Relaxed structures from a DFT study of these cases:
- C on O's site with added H near the interface of amorphous Al2O3 on amorphous InGaZnO4
- C on O's site near the interface of amorphous Al2O3 on amorphous InGaZnO4

They can include metastable forms and reference structures, such as a clean host or a free molecule. Learned potentials proposed many of the starting structures, and made any amorphous part.

A periodic cell (Al52CGa20In20O157Zn20, charge +3, net moment 1 μB), relaxed in r2SCAN:
270
Lattice="11 0 0 0 11 0 0 0 25.6374" pbc="T T T"
O 7.545 9.491 0.223
O 0.277 9.901 0.236
Ga 8.304 3.66 0.325
In 2.533 3.89 0.461
Zn 6.897 0.258 0.613
Zn 3.533 0.533 0.655
O 5.682 7.223 0.658
Ga 5.791 5.345 0.956
In 3.563 7.479 1.048
In 9.393 9.085 0.987
O 8.953 5.248 1.1
In 10.912 6.122 1.101
O 5.913 3.174 1.193
O 1.391 7.687 1.15
O 3.909 5.282 1.366
O 3.314 9.834 1.632
O 0.407 0.958 1.746
O 3.141 2.181 1.702
O 9.057 2.586 1.681
Zn 10.96 2.892 1.669
Zn 1.432 9.614 1.83
O 0.923 4.496 2.134
O 5.837 0.269 2.387
O 9.575 7.532 2.459
O 8.817 10.492 2.543
Ga 5.762 2.103 2.613
O 6.36 5.526 2.787
Zn 8.422 5.768 2.932
Ga 10.364 0.309 3.086
O 4.211 7.616 3.082
Zn 4.49 4.761 3.237
Ga 2.809 2.045 3.486
O 0.411 9.733 3.52
In 4.264 9.796 3.471
Zn 8.817 2.838 3.566
O 0.866 6.703 3.803
O 4.564 2.84 3.91
Ga 10.593 8.014 3.914
O 7.114 2.012 3.975
Ga 1.167 4.835 3.971
In 7.294 10.792 4.017
O 1.428 2.936 4.231
O 9.492 4.514 4.225
Zn 2.663 7.224 4.152
O 3.034 0.405 4.342
In 5.94 7.091 4.305
O 3.032 5.252 4.382
O 10.016 1.385 4.542
O 5.974 9.232 4.468
O 7.9 6.881 4.967
Zn 1.54 10.183 5.103
O 2.954 8.863 5.157
Ga 5.877 2.755 5.368
O 6.484 4.445 5.4
Zn 0.117 2.94 5.634
O 10.451 8.205 5.712
O 8.249 10.262 5.79
O 5.683 1.058 6.025
O 0.833 4.901 5.978
In 8.467 4.996 5.968
Zn 3.763 0.661 6.229
O 4.832 6.607 6.15
In 9.728 0.531 6.542
In 2.969 5.059 6.491
In 8.522 8.229 6.54
Zn 0.199 6.625 6.664
O 0.625 10.66 6.708
In 3.896 8.272 6.956
O 9.855 2.649 7.102
O 4.498 3.681 7.068
O 1.534 2.422 7.218
Zn 5.843 5.26 7.289
C 2.553 1.723 7.414
O 9.372 6.341 7.414
O 4.289 10.246 7.522
O 1.666 7.72 7.601
In 6.419 10.75 7.62
O 7.54 4.327 7.793
O 6.956 8.694 7.808
Ga 0.799 9.355 7.986
O 8.398 0.442 8.203
In 8.099 2.519 8.645
Ga 4.597 2.731 8.614
O 2.981 1.675 8.681
O 6.074 1.724 8.768
O 10.124 9.121 8.753
In 0.169 3.14 8.888
Zn 8.541 5.493 9.065
O 4.189 8.034 9.056
O 5.913 5.944 9.187
O 2.026 9.871 9.327
Zn 2.206 7.196 9.43
O 10.943 1.149 9.478
Ga 3.884 9.782 9.565
In 6.364 8.009 9.688
O 9.39 3.821 9.758
O 1.648 4.092 9.936
O 5.686 10.226 9.883
Zn 1.622 0.538 10.075
In 9.418 10.93 10.093
Ga 9.974 7.921 10.203
O 4.414 3.512 10.259
O 8.306 7.047 10.257
O 0.453 6.887 10.361
Ga 4.781 5.31 10.468
Zn 6.215 1.017 10.644
O 8.097 1.478 10.644
O 3.229 6.362 10.806
Ga 2.76 3.151 11.142
O 9.742 9.352 11.388
O 2.2 1.48 11.569
In 1.132 5.396 11.701
O 3.473 9.376 11.664
In 9.197 2.822 11.845
Ga 4.286 7.482 11.99
O 5.952 8.429 12.013
O 5.493 5.903 12.072
Zn 7.648 6.306 12.095
O 5.22 1.183 12.236
O 0.018 3.645 12.282
O 8.151 4.537 12.427
O 2.822 4.287 12.538
Zn 5.066 10.278 12.488
O 10.163 1.012 12.705
Ga 0.977 1.3 12.978
Ga 9.842 8.985 13.205
O 8.371 7.758 13.285
Ga 2.328 9.121 13.253
O 0.589 8.299 13.418
Zn 4.35 4.827 13.499
O 3.263 7.412 13.463
Ga 5.967 1.998 13.677
O 7.829 2.158 13.718
O 0.476 5.662 13.67
Ga 6.76 8.429 13.846
O 1.651 10.787 13.787
O 5.899 3.8 13.99
Al 0.09 3.999 14.117
Al 7.757 4.057 14.082
O 6.308 10.193 14.079
O 1.005 2.484 14.325
Al 0.646 7.032 14.692
O 9.545 9.957 14.703
In 9.354 1.068 14.807
O 9.441 3.764 14.846
O 7.483 5.601 15.024
O 3.2 9.282 15.033
O 5.744 7.621 15.232
O 4.155 5.725 15.306
Al 3.681 7.55 15.315
O 5.344 1.448 15.361
Al 2.019 10.482 15.561
O 2.02 6.802 15.711
O 10.248 7.283 15.703
Al 6.216 10.941 15.69
O 3.112 3.428 15.789
Al 5.849 5.73 15.837
O 0.704 4.28 16.012
Al 8.667 6.522 16.048
Al 1.451 2.532 16.07
Al 2.483 5.072 16.069
O 7.847 0.343 16.227
Al 9.875 9.015 16.242
O 2.306 1.017 16.275
O 8.179 8.266 16.33
O 0.587 9.681 16.306
Al 4.629 2.776 16.39
O 10.568 1.883 16.476
Al 9.813 3.568 16.674
O 5.77 4.124 16.744
O 5.564 9.759 16.8
Al 6.536 8.232 16.953
O 8.087 2.828 17.245
O 8.942 5.156 17.179
O 3.972 7.687 17.281
O 6.661 6.404 17.373
Al 7.289 4.346 17.621
O 2.804 10.208 17.705
Al 7.907 1.174 17.784
O 2.539 5.228 17.836
O 4.332 1.97 17.914
Al 4.235 9.323 17.863
O 1.574 2.597 18.031
Al 1.08 9.622 18.013
Al 2.685 1.08 18.122
Al 2.746 6.894 18.326
O 10.16 9.12 18.358
O 10.352 3.529 18.479
O 1.39 7.989 18.542
O 6.495 0.549 18.649
Al 10.91 1.795 18.609
Al 1.183 4.315 18.637
O 9.341 0.827 18.74
O 6.757 8.512 18.726
O 0.887 0.207 18.798
O 0.149 5.767 18.855
Al 9.483 5.072 19.177
Al 7.224 6.798 19.156
Al 10.721 7.456 19.214
O 7.483 4.774 19.327
O 8.97 6.868 19.289
Al 5.138 1.545 19.464
O 4.577 9.364 19.647
Al 9.496 10.291 19.589
Al 6.401 9.991 19.792
O 3.365 0.928 19.877
O 3.469 6.753 19.937
O 1.888 4.249 20.342
O 0.464 1.914 20.416
O 5.969 6.412 20.367
O 6.003 2.831 20.453
O 8.024 10.173 20.489
Al 0.988 0.198 20.68
Al 4.858 7.784 20.74
Al 6.175 4.644 20.781
O 2.105 9.777 20.843
O 5.593 0.38 20.888
O 9.784 4.74 20.905
Al 3.778 10.515 20.928
O 0.123 7.505 20.953
O 10.478 10.317 21.018
Al 2.96 5.485 21.054
Al 1.291 3 21.462
O 6.209 8.804 21.482
O 4.391 4.597 21.658
Al 1.683 8.179 21.74
Al 6.613 1.69 21.806
Al 0.055 5.811 21.766
O 3.617 8.21 22.012
O 1.812 6.277 22.142
Al 7.615 9.636 22.121
O 8.287 2.351 22.235
O 7.222 4.854 22.29
Al 8.919 4.191 22.364
O 0.987 0.471 22.508
O 2.68 2.473 22.513
O 0.374 3.934 22.617
O 3.867 10.946 22.747
Al 10.625 10.228 22.824
Al 4.142 3.376 22.917
O 7.023 0.123 23.019
O 9.077 9.083 22.982
O 5.613 2.399 23.134
O 9.8 5.937 23.07
Al 2.457 0.854 23.285
O 0.783 8.854 23.259
Al 4.151 7.908 23.631
Al 6.609 5.756 23.679
O 5.054 6.448 23.681
Al 9.29 7.459 23.731
Al 5.358 10.843 23.706
Al 8.703 1.697 23.843
O 10.012 0.527 24.188
O 9.315 3.52 24.234
O 7.6 7.16 24.21
O 5.348 9.143 24.242
Al 0.094 3.927 24.318
O 4.061 3.47 24.703
O 2.833 8.036 24.776
O 2.139 0.542 24.957
Al 5.715 2.638 25.018
Al 1.046 8.385 24.988
O 6.696 4.586 25.074
O 5.191 0.803 25.229
O 7.512 1.937 25.176
O 1.013 5.152 25.176
O 10.278 7.65 25.207
Al 6.545 8.229 25.166
O 0.603 2.593 25.38
Al 0.432 0.744 25.489

A periodic cell (Al52CGa20In20O157Zn20, charge +3, net moment 1 μB), relaxed in r2SCAN:
270
Lattice="11 0 0 0 11 0 0 0 25.6374" pbc="T T T"
O 7.575 9.496 0.181
O 0.298 9.9 0.224
Ga 8.268 3.688 0.38
In 2.494 3.854 0.463
Zn 6.865 0.22 0.587
Zn 3.54 0.513 0.674
O 5.708 7.284 0.667
Ga 5.773 5.422 0.893
In 3.564 7.498 1.014
In 9.416 9.104 0.964
O 1.392 7.674 1.145
O 5.861 3.128 1.208
O 3.903 5.303 1.234
O 8.938 5.296 1.17
In 10.94 6.101 1.171
O 3.301 9.789 1.596
O 3.135 2.167 1.735
Zn 10.883 2.869 1.676
O 0.347 0.951 1.758
O 8.987 2.692 1.794
Zn 1.428 9.6 1.826
O 0.949 4.388 2.156
O 5.763 0.135 2.315
O 9.594 7.572 2.456
Ga 5.822 1.967 2.572
O 8.851 10.419 2.576
O 6.312 5.528 2.752
Zn 8.285 6.037 2.847
Zn 4.495 4.606 3.014
O 4.255 7.592 3.039
Ga 10.364 0.278 3.139
In 4.34 9.732 3.397
Ga 2.897 2.016 3.522
O 0.453 9.704 3.527
Zn 8.692 3.016 3.679
O 0.853 6.633 3.724
O 7.2 1.733 3.803
O 4.699 2.795 3.929
Ga 10.633 7.99 3.916
Ga 1.058 4.765 4.019
Zn 2.655 7.173 4.033
O 3.067 5.23 4.116
In 7.367 10.669 4.087
O 3.121 0.335 4.303
In 5.951 7.042 4.315
O 1.704 2.949 4.498
O 10.118 4.29 4.483
O 6.025 9.139 4.464
O 10.067 1.288 4.632
O 7.988 6.738 4.85
O 7.311 3.926 4.991
O 3.022 8.747 5.118
Zn 1.633 10.092 5.085
Ga 6.103 2.633 5.326
Zn 0.078 2.811 5.526
O 10.574 8.106 5.711
O 5.909 0.917 5.93
O 8.342 10.189 5.904
In 8.748 4.997 5.98
Zn 3.993 0.532 6.072
In 3.288 4.705 6.078
O 1.267 4.959 6.166
O 4.836 6.386 6.165
In 9.855 0.469 6.672
In 8.755 8.183 6.714
O 0.75 10.614 6.681
Zn 0.445 6.59 6.755
O 4.866 3.622 6.854
In 3.907 8.135 6.959
C 2.921 1.849 7.215
O 10.023 2.635 7.161
O 1.788 2.211 7.286
O 4.458 10.14 7.289
O 9.602 6.253 7.432
Zn 5.896 5.28 7.523
O 1.836 7.692 7.6
In 6.673 10.643 7.566
O 7.61 4.427 7.734
O 6.99 8.5 7.714
Ga 0.855 9.293 7.942
O 8.557 0.446 8.32
Ga 4.505 2.431 8.503
O 10.139 8.89 8.511
O 6.173 1.716 8.593
In 8.104 2.547 8.603
In 0.208 3.064 8.925
Zn 8.65 5.506 9.07
O 4.247 8.225 9.073
Ga 4.055 10.112 9.188
O 5.834 5.989 9.293
O 2.03 9.687 9.334
O 3.628 0.936 9.404
O 0.1 1.038 9.432
O 9.419 3.817 9.73
Zn 2.246 7.645 9.65
In 6.358 8.056 9.689
O 5.94 10.216 9.705
O 1.735 3.93 9.906
O 4.429 3.503 10.037
Zn 1.796 0.422 10.101
Ga 9.993 7.92 10.114
O 8.315 7.05 10.217
In 9.526 0.187 10.447
O 0.48 6.907 10.371
Zn 6.175 1.018 10.524
Ga 4.676 5.279 10.527
O 8.029 1.635 10.655
O 3.194 6.444 10.812
Ga 2.913 2.967 11.07
O 9.776 9.339 11.311
In 1.27 5.354 11.621
O 2.169 1.429 11.657
In 9.149 2.974 11.824
O 3.401 9.382 11.834
Zn 7.539 6.361 12.041
Ga 4.237 7.545 12.027
O 5.909 8.48 12
O 5.453 5.94 12.089
O 5.262 1.219 12.187
O 10.98 3.74 12.259
O 3.015 4.24 12.35
O 8.105 4.626 12.448
O 10.138 1.02 12.481
Zn 4.956 10.348 12.505
Ga 0.931 1.26 12.981
Ga 9.82 8.927 13.132
O 8.309 7.788 13.245
Ga 2.279 9.121 13.318
O 0.554 8.259 13.406
Zn 4.355 4.865 13.526
O 3.24 7.368 13.526
Ga 5.987 2.009 13.654
O 7.863 2.197 13.73
O 0.757 5.601 13.677
Ga 6.696 8.469 13.813
O 1.508 10.759 13.869
O 5.9 3.803 13.995
Al 0.079 4.033 14.084
Al 7.735 4.113 14.096
O 6.253 10.231 14.079
O 0.894 2.469 14.31
O 9.52 9.978 14.596
Al 0.676 6.997 14.67
In 9.312 1.073 14.819
O 9.432 3.877 14.833
O 7.437 5.63 15.049
O 3.137 9.281 15.077
O 5.724 7.652 15.243
O 5.333 1.478 15.346
O 4.129 5.726 15.341
Al 3.65 7.553 15.343
O 10.209 7.264 15.594
Al 1.956 10.473 15.622
Al 6.175 10.962 15.695
O 3.067 3.428 15.765
O 1.986 6.823 15.792
Al 5.818 5.762 15.875
O 0.668 4.277 16.035
Al 8.645 6.522 16.046
Al 1.399 2.534 16.057
Al 2.447 5.074 16.078
Al 9.842 9.007 16.101
O 7.825 0.328 16.228
O 2.258 1.029 16.279
O 8.185 8.28 16.34
O 0.494 9.69 16.346
O 10.514 1.895 16.445
Al 4.598 2.795 16.378
Al 9.806 3.6 16.661
O 5.739 4.143 16.764
O 5.53 9.783 16.813
Al 6.526 8.265 16.957
O 8.066 2.833 17.217
O 8.92 5.172 17.19
O 3.963 7.69 17.295
O 6.645 6.437 17.389
Al 7.271 4.343 17.623
O 2.737 10.202 17.687
Al 7.895 1.182 17.779
O 2.523 5.213 17.848
O 4.299 1.974 17.901
Al 4.185 9.335 17.857
O 1.53 2.599 18.037
Al 2.643 1.087 18.123
Al 1 9.614 18.06
Al 2.721 6.89 18.318
O 10.317 3.533 18.482
O 10.169 9.117 18.488
O 6.478 0.571 18.648
Al 1.156 4.32 18.645
O 1.376 7.984 18.564
Al 10.883 1.809 18.652
O 6.754 8.539 18.732
O 0.864 0.222 18.825
O 9.32 0.838 18.752
O 0.124 5.773 18.866
Al 9.458 5.077 19.189
Al 7.208 6.819 19.16
Al 10.697 7.464 19.25
O 7.463 4.767 19.328
O 8.947 6.864 19.32
Al 5.114 1.558 19.457
O 4.549 9.376 19.639
Al 9.474 10.311 19.629
Al 6.379 10.01 19.792
O 3.341 0.935 19.867
O 3.454 6.748 19.93
O 0.437 1.924 20.445
O 1.861 4.254 20.356
O 5.956 6.419 20.368
O 5.986 2.834 20.458
O 7.993 10.207 20.508
Al 0.964 0.207 20.71
Al 4.836 7.79 20.722
Al 6.163 4.649 20.777
O 5.564 0.39 20.886
O 9.775 4.734 20.914
O 2.081 9.784 20.858
Al 3.755 10.528 20.922
O 0.105 7.5 20.985
Al 2.947 5.488 21.055
O 10.445 10.354 21.063
Al 1.272 3.01 21.483
O 6.186 8.811 21.477
O 4.38 4.606 21.666
Al 6.602 1.694 21.812
Al 0.045 5.805 21.777
Al 1.666 8.179 21.752
O 3.603 8.196 22.006
Al 7.595 9.639 22.126
O 1.802 6.269 22.155
O 8.279 2.359 22.264
O 7.212 4.854 22.289
Al 8.911 4.192 22.373
O 0.975 0.479 22.54
O 2.67 2.48 22.514
O 0.343 3.924 22.645
O 3.842 10.948 22.743
Al 4.133 3.379 22.922
Al 10.606 10.238 22.854
O 7 0.127 23.017
O 9.056 9.086 22.995
O 5.609 2.41 23.143
O 9.788 5.927 23.082
Al 2.45 0.869 23.302
O 0.761 8.853 23.265
Al 4.147 7.898 23.62
Al 6.609 5.754 23.675
O 5.049 6.437 23.726
Al 9.293 7.459 23.735
Al 5.337 10.838 23.687
Al 8.689 1.715 23.878
O 9.992 0.533 24.218
O 7.599 7.154 24.198
O 5.342 9.139 24.221
O 9.283 3.535 24.285
Al 0.058 3.939 24.344
O 4.034 3.44 24.708
O 2.82 8.033 24.753
O 2.141 0.58 24.981
Al 5.684 2.611 25.035
Al 1.036 8.364 24.984
O 6.699 4.6 25.099
Al 6.559 8.248 25.136
O 5.17 0.787 25.21
O 7.497 1.932 25.213
O 0.981 5.154 25.206
O 10.276 7.64 25.216
O 0.574 2.596 25.398
Al 0.427 0.746 25.501

A periodic cell (Al52CGa20In20O157Zn20, charge +3, net moment 1 μB), relaxed in r2SCAN:
270
Lattice="11 0 0 0 11 0 0 0 25.6374" pbc="T T T"
O 7.546 9.467 0.245
O 0.289 9.902 0.247
Ga 8.326 3.67 0.305
In 2.588 3.92 0.457
Zn 6.932 0.255 0.602
Zn 3.574 0.425 0.593
O 5.733 7.161 0.702
Ga 5.744 5.262 1.041
In 3.587 7.419 1.028
In 9.407 9.069 0.981
In 10.948 6.106 1.103
O 1.401 7.671 1.14
O 5.928 3.188 1.178
O 9.005 5.209 1.176
O 3.888 5.29 1.374
O 9.143 2.546 1.585
O 3.333 9.764 1.581
Zn 0.02 2.897 1.66
O 0.518 0.967 1.774
O 3.379 2.074 1.758
Zn 1.461 9.583 1.819
O 1.029 4.468 2.12
O 5.799 0.233 2.339
Ga 5.406 2.038 2.445
O 9.613 7.513 2.469
O 8.852 10.517 2.499
O 6.4 5.492 2.869
Zn 8.451 5.801 2.965
Ga 10.41 0.299 3.062
O 4.27 7.628 3.059
Zn 8.764 2.806 3.414
In 4.303 9.789 3.407
Ga 2.756 1.975 3.493
O 0.434 9.707 3.497
O 7.077 2.009 3.799
Zn 4.87 4.701 3.827
O 0.969 6.656 3.75
Ga 1.378 4.814 3.943
Ga 10.687 7.968 3.885
O 4.521 2.723 3.992
In 7.337 10.846 3.982
Zn 2.763 7.184 4.148
O 1.421 2.923 4.227
O 3.019 0.322 4.286
O 9.421 4.362 4.339
In 6.007 7.224 4.25
O 6.041 9.287 4.398
O 9.99 1.386 4.491
O 3.161 5.232 4.523
O 7.934 6.814 4.923
O 3.002 8.812 5.145
Zn 1.575 10.097 5.087
Ga 6.002 2.537 5.24
Zn 10.879 3.122 5.447
O 6.191 4.303 5.536
O 10.507 8.15 5.673
O 8.32 10.244 5.758
O 5.827 0.887 5.911
O 0.871 4.904 5.945
In 8.345 4.985 5.983
Zn 3.835 0.583 6.132
O 4.983 6.678 6.118
In 9.814 0.544 6.498
In 8.61 8.212 6.541
In 2.879 5.089 6.663
Zn 0.214 6.592 6.679
O 0.662 10.613 6.663
C 2.837 2.126 6.902
In 3.854 8.186 6.984
O 1.653 2.365 7.1
O 9.899 2.661 7.086
O 3.739 3.099 7.296
O 4.386 10.188 7.311
Zn 5.832 5.421 7.364
O 9.393 6.292 7.373
In 6.582 10.668 7.529
O 1.688 7.661 7.573
O 6.99 8.586 7.734
O 7.485 4.404 7.809
Ga 0.774 9.31 7.943
O 8.493 0.465 8.151
In 8.116 2.546 8.613
O 6.175 1.748 8.654
O 10.071 9.051 8.663
In 0.212 3.048 8.846
Ga 4.518 2.354 8.913
Zn 8.638 5.495 9.061
O 4.196 8.25 9.093
O 5.734 5.997 9.193
Ga 4.001 10.125 9.216
O 1.972 9.68 9.327
O 3.499 0.924 9.355
O 0.076 1.056 9.412
Zn 2.188 7.638 9.631
O 9.434 3.807 9.704
In 6.322 8.055 9.683
O 5.902 10.232 9.69
O 1.69 3.958 9.899
In 9.485 10.931 10.026
Zn 1.727 0.412 10.146
O 8.258 7.031 10.222
Ga 9.925 7.91 10.179
O 4.377 3.511 10.3
O 0.415 6.899 10.339
Ga 4.641 5.327 10.494
Zn 6.346 0.89 10.633
O 8.176 1.479 10.601
O 3.147 6.458 10.81
Ga 2.738 3.058 11.212
O 9.74 9.359 11.345
In 1.16 5.405 11.643
O 2.119 1.434 11.684
In 9.195 2.835 11.849
O 3.372 9.401 11.83
O 5.443 5.961 12.048
Ga 4.217 7.57 12.005
O 5.889 8.502 11.976
Zn 7.56 6.303 12.067
O 5.282 1.198 12.172
O 0.001 3.691 12.25
O 8.131 4.549 12.404
O 2.848 4.32 12.487
Zn 4.919 10.346 12.549
O 10.123 1.037 12.752
Ga 0.931 1.255 13.068
O 8.307 7.781 13.23
Ga 9.805 8.972 13.172
Ga 2.274 9.117 13.339
O 0.545 8.283 13.419
Zn 4.332 4.903 13.504
O 3.246 7.367 13.515
Ga 5.949 2.034 13.648
O 7.809 2.187 13.72
O 0.555 5.651 13.657
Ga 6.696 8.462 13.794
O 1.561 10.762 13.908
O 5.877 3.835 13.966
Al 0.084 4.018 14.085
Al 7.746 4.078 14.069
O 6.244 10.218 14.074
O 1.017 2.531 14.324
Al 0.643 7.014 14.688
O 9.511 9.951 14.67
In 9.314 1.071 14.814
O 9.44 3.797 14.827
O 7.471 5.611 15.023
O 3.174 9.272 15.082
O 5.739 7.636 15.228
O 5.319 1.474 15.336
O 4.145 5.727 15.346
Al 3.667 7.542 15.338
O 10.22 7.268 15.665
Al 2.004 10.467 15.652
Al 6.179 10.961 15.684
O 3.092 3.44 15.805
Al 5.844 5.735 15.845
O 1.995 6.809 15.751
O 0.679 4.29 16.049
Al 1.433 2.544 16.074
Al 2.463 5.079 16.089
Al 8.645 6.523 16.06
O 7.818 0.344 16.221
Al 9.857 9.004 16.183
O 2.294 1.034 16.295
O 0.538 9.675 16.349
Al 4.613 2.788 16.389
O 8.183 8.274 16.356
O 10.556 1.888 16.461
Al 9.827 3.587 16.661
O 5.771 4.124 16.746
O 5.544 9.778 16.806
Al 6.526 8.25 16.947
O 8.09 2.823 17.234
O 8.934 5.157 17.183
O 3.974 7.688 17.296
O 6.663 6.418 17.369
Al 7.292 4.333 17.621
O 2.767 10.199 17.689
Al 7.906 1.173 17.779
O 4.328 1.97 17.913
O 2.535 5.229 17.855
Al 4.213 9.33 17.862
O 1.559 2.601 18.047
Al 2.67 1.09 18.13
Al 1.034 9.609 18.056
Al 2.744 6.895 18.334
O 10.171 9.11 18.443
O 10.338 3.53 18.484
Al 10.901 1.802 18.625
Al 1.171 4.32 18.641
O 1.391 7.982 18.576
O 6.497 0.555 18.653
O 9.337 0.825 18.742
O 6.749 8.521 18.727
O 0.882 0.213 18.818
O 0.139 5.768 18.876
Al 7.22 6.806 19.15
Al 9.474 5.068 19.188
Al 10.71 7.456 19.246
O 7.479 4.766 19.327
O 8.961 6.86 19.311
Al 5.138 1.549 19.463
O 4.569 9.372 19.646
Al 9.494 10.3 19.615
Al 6.399 9.999 19.789
O 3.363 0.927 19.877
O 3.477 6.755 19.941
O 1.895 4.252 20.343
O 0.459 1.92 20.433
O 5.976 6.416 20.369
O 6.007 2.832 20.454
O 8.017 10.177 20.499
Al 0.985 0.205 20.696
Al 4.861 7.786 20.736
Al 6.182 4.649 20.783
O 5.592 0.384 20.889
O 9.789 4.73 20.917
O 2.101 9.78 20.855
Al 3.779 10.514 20.929
O 0.116 7.502 20.984
O 10.469 10.341 21.048
Al 2.967 5.487 21.052
Al 1.309 3.002 21.46
O 6.203 8.808 21.493
O 4.398 4.604 21.657
Al 1.687 8.176 21.748
Al 6.623 1.689 21.801
Al 0.065 5.8 21.776
O 3.623 8.209 22.015
O 1.823 6.278 22.146
Al 7.62 9.627 22.124
O 8.298 2.352 22.243
O 7.222 4.855 22.302
Al 8.918 4.196 22.371
O 0.998 0.476 22.523
O 2.701 2.466 22.505
O 0.411 3.943 22.622
Al 10.634 10.23 22.841
O 3.883 10.935 22.752
Al 4.158 3.375 22.906
O 7.035 0.116 23.019
O 9.082 9.082 22.994
O 5.636 2.414 23.125
O 9.804 5.926 23.08
Al 2.478 0.852 23.28
O 0.791 8.857 23.269
Al 4.161 7.898 23.63
Al 6.617 5.747 23.706
O 5.061 6.439 23.707
Al 9.296 7.454 23.732
Al 5.379 10.815 23.703
Al 8.723 1.695 23.845
O 10.032 0.53 24.208
O 9.349 3.512 24.24
O 7.612 7.152 24.219
Al 0.128 3.917 24.317
O 5.356 9.124 24.27
O 4.08 3.459 24.695
O 2.84 8.02 24.771
O 2.162 0.527 24.951
Al 5.749 2.646 24.991
Al 1.059 8.373 24.988
O 6.73 4.58 25.096
O 5.22 0.801 25.209
O 7.527 1.933 25.169
O 1.026 5.153 25.174
O 10.287 7.641 25.211
Al 6.549 8.193 25.197
O 0.674 2.591 25.382
Al 0.465 0.739 25.493
